Simulation summary

According to LAK, SrCaTi$_2$O$_6$ [Fm$\bar{3}$m] (remark: doubtful: the cell and its end members may not have kept one structure) has a mixing energy relative to SrTiO$_3$ and CaTiO$_3$ in the Pm$\bar{3}$m structure of 3.160 meV/atom.